First-principles data

Task: estimate the r2SCAN ΔSCF on r2SCAN+rVV10 geometries result for a Hf atom (bonded to 4 N, and to 2 F of the surface) of intact adsorbed Hf(NMe2)4 on fluorinated monoclinic HfO2(-111), with 18.3 F per nm² (coverage 0.76 per nm²) (remark: its lab check passed, but had no case like this; the surface is metastable, as it has a lower form; its calibration, in a metal, may not carry over; a bond of the surface opens; less sure for a transition metal in a compound).
Answer: Hf 4f7/2 core-level binding energy (CLBE, from the surface's pre-adsorption vacuum level, aligned to one measured peak) 23.09 eV

Q: What does optB86b-vdW on r2SCAN geometries give for vacancy-mediated silver diffusion in RuAl (#221) (substitutional on the Al site, paired with V_Al) (remark: the same calculation in r2SCAN missed its lab check; a structure wasn't relaxed in its final electronic state; a lower, disordered structure isn't counted; an upper bound; the vacancy wasn't relaxed in its final electronic state)?
A: The diffusion activation energy at constant vacancy concentration is 2.90 eV.

Q: What does HSE06 give for a hydrogen interstitial (Hᵢ) in GaAs (charge 0, spin 1/2, about C3v symmetry, nucleus: As with 4 Ga at 2.43 to 2.45 Å, 4.58 Å from the atom with the most spin, mean of 3 alike) (remark: this charge is never the stable one; the isotropic part lacks core polarization; in a test radical the isotropic part was over 25% off the all-electron value)?
A: The smallest-magnitude principal value of the ⁷⁵As hyperfine tensor is 34.8 MHz, the ⁷⁵As principal hyperfine coupling constant of intermediate magnitude is 36.7 MHz and the ⁷⁵As hyperfine principal component A_zz (largest in magnitude) is 59.0 MHz.

Q: What does rev-vdW-DF2 give for CH₃C(CH₃)NCCH on Co/Si-terminated CoSi(100)?
A: The vibrational zero-point energy change accompanying adsorption is 0.08 eV, the net QTAIM charge on the adsorbate is -1.72 e, the ΔΦ (after minus before adsorption) at one adsorbate per 1.17 nm² is -1.05 eV and the top harmonic vibrational frequency of the adsorbed species is 3032 cm^-1.

Task: estimate the LAK on r2SCAN geometries result for an O atom (bonded to 1 In and 3 Zn; 3.52 Å from the defect) at interstitial H (charge +1; as a hydroxyl; nearest metals Ga at 2.4 Å, Zn at 2.4 Å, Ga at 2.6 Å, In at 2.9 Å and Ga at 3.1 Å) in amorphous In-Ga-Zn oxide (In:Ga:Zn = 1:3:6) (remark: such values missed their lab check; a learned potential made the glass).
Answer: ¹⁷O quadrupolar coupling constant C_Q 1.46 MHz

Q: What does ωB97M-V//r2SCAN+rVV10 give for the reaction Al(acac)3* → Al(acac)3(g) at the added Al atom (originally bonded to 5 F) on α-AlF₃(01-12) decorated with a single added AlF₃ unit (1.92 nm² surface cell) (remark: not checked against measurements; a state may be metastable; crowded by its periodic images)?
A: The etch product desorption energy is 3.92 eV.

Task: estimate the DD-r2SCAN result for sodium substituting for aluminum (NaAl) in corundum (Al₂O₃) (energetically preferred configuration in each charge state) (remark: the supercell may bias an open shell's anisotropy; not checked against measurements).
Answer: dΔE_f/dε for (001) in-plane biaxial strain (positive in tension), q = -1, ε_F = 0 at the VBM -331 meV/%, strain sensitivity of the defect formation energy under [100] uniaxial tensile stress, signed minimum over orientations (q = -1, Fermi level at VBM) -143 meV/% and maximum strain derivative of the defect formation energy over orientations, uniaxial tension along [100], charge state -1, Fermi level at the VBM -90 meV/%

Task: estimate the ωB97X-D3(BJ) result for the gas-phase formation of BCl₂CH₃ and Al(CH₃)₂Cl from BCl₃ and Al(CH₃)₃ via ligand exchange.
Answer: first reactant's reacting B–Cl bond length 1.74 angstrom, B–Cl Mayer bond order in the first reactant (reacting bond) 1.33, q_Hirshfeld(B) in the first reactant 0.16 e, reacting Al-C bond distance in reactant 2 1.96 angstrom, Mayer bond order in reactant 2 of the Al–C bond involved in the reaction 1.05 and aluminum partial charge in reactant 2 (Hirshfeld scheme) 0.59 e

Task: estimate the rev-vdW-DF2 result for hexafluoroacetylacetone (enol) adsorbed on TiN(111), with a full layer of NH in the places of the next N (coverage 1.08 per nm², intact) (remark: not checked against measurements; an idealized termination; a bond of the surface opens).
Answer: E_ads (negative for stable adsorption) -0.58 eV

Task: estimate the HISS result for osmium substituting for silicon (OsSi) in β-Si₃N₄ (total spin moment of 0 μB in the 0 charge state and 1 μB in the -1 charge state) (remark: such values missed their lab check).
Answer: photon energy of vertical emission on electron capture at charge 0, if radiative 1.88 eV, optical ionization energy (vertical) for electron detrapping from charge -1 3.62 eV, classical (Franck-Condon) emission energy for radiative hole capture at charge -1 3.00 eV and vertical optical ionization energy, hole to the valence band, initial charge state 0 4.75 eV

Task: estimate the r2SCAN+rVV10 result for the Ruddlesden–Popper (RP) compound Ba₂SnO₄ (sp. gr. I4/mmm, zero external stress, indexed on the ideal Ruddlesden-Popper cell, b ≥ a).
Answer: lattice parameter a 4.144 angstrom, lattice parameter b 4.144 angstrom, cell parameter along the c axis 13.277 angstrom and volume per f.u. 113.98 Å³

Q: What does r2SCAN give for polar orthorhombic (Pca21) ZrO2 with Ga on 3.12% of the cation sites, Sc on 3.12% of the cation sites and compensating vacancies on 1.56% of the O sites (stress-free, one quasi-random Zr30GaScO63 cell, uniform polarization reversal with oxygen crossing the cation planes, through Pbcm) (remark: not checked against measurements)?
A: The ferroelectric switching barrier is 131.8 meV per formula unit, the ΔE between final and initial polarization states, E_final − E_initial, with dopants kept on their original sites is 2.4 meV per formula unit and the P_s = ΔP/2 along the c axis is 69.3 μC/cm2.